Simulation summary

m-HfO2, Ag dopant on a Hf site, total magnetic moment 1 μB for q = +2 and 0 μB for q = +1, metastable configuration at q = +1 by DD-r²SCAN (remark: the host also self-traps holes; from an extrapolated curve; such barriers missed their lab check, and real ones can be far lower) => classical barrier to hole trapping by the defect in charge state +1, from configuration-coordinate curves 0.04 eV, non-radiative hole-capture barrier by Marcus theory, starting from charge state +1 0.04 eV